{"compound": "LaLuF6", "space_group": "P2/m", "method": "DFT-PBEsol", "remark": "doubtful", "hole effective mass (harmonic mean over directions) [m_0]": 1.995}
{"compound": "Pb3ZrSn2O9 (lead zirconium tin oxide)", "space_group": "No. 8", "method": "DFT-PBE", "remark": "doubtful", "hole effective mass (harmonic mean over directions) [m_0]": 1.025}
{"compound": "InScO3 (indium scandium oxide)", "space_group": "No. 160", "method": "DFT-PBE", "remark": "doubtful", "hole effective mass (harmonic mean over directions) [m_0]": 0.693}
{"compound": "AgAuBrI", "space_group": "No. 156", "method": "PBE+D3", "remark": "doubtful: the gap is so narrow that the bands may be inverted", "hole effective mass (harmonic mean over directions) [m_0]": 0.547}
{"compound": "K3InCl6 (potassium indium chloride)", "space_group": "No. 225", "system": "pressurized to 4.5 GPa", "method": "DFT (LDA)", "remark": "doubtful", "hole effective mass (harmonic mean over directions) [m_0]": 1.493}
{"compound": "AgBiCl4 (silver bismuth chloride)", "system": "freestanding sheet, uniaxially strained by +4% along a shortest lattice vector, transverse dimensions unchanged", "method": "DFT-PBEsol", "remark": "doubtful", "hole effective mass (harmonic mean over directions) [m_0]": 1.329}
{"compound": "topaz-type Al2F2GeO4", "method": "r2SCAN+rVV10", "hole effective mass (harmonic mean over directions) [m_0]": 2.107}
{"compound": "KLaMg2O4 (potassium lanthanum magnesium oxide)", "space_group": "No. 123", "system": "+3% equibiaxial strain in (001), other strain components zero", "method": "DFT-PBEsol", "remark": "doubtful", "hole effective mass (harmonic mean over directions) [m_0]": 1.579}
{"compound": "N2OSiZr", "space_group": "No. 9", "system": "lattice parameters set to GeSiN2O values", "method": "DFT-PBE", "hole effective mass (harmonic mean over directions) [m_0]": 1.160}
{"compound": "baddeleyite-type O2Ti", "space_group": "No. 14", "system": "-1.5% equibiaxial strain in (010), other strain components zero", "method": "revPBE", "hole effective mass (harmonic mean over directions) [m_0]": 1.349, "observed": "unstrained O2Ti (anatase, I41/amd): hole mass = 0.8 m_e"}
{"compound": "willemite-II N4Si3", "system": "+1% equibiaxial strain in (111), other strain components zero", "method": "DFT-PBE", "remark": "doubtful", "hole effective mass (harmonic mean over directions) [m_0]": 1.329, "E_strain [meV atom⁻¹]": 3.695}
{"compound": "ordered AlP0.75As0.25", "space_group": "No. 38", "system": "under biaxial strain of +2% in the (001) plane", "method": "GLLB-SC", "hole effective mass (harmonic mean over directions) [m_0]": 0.346}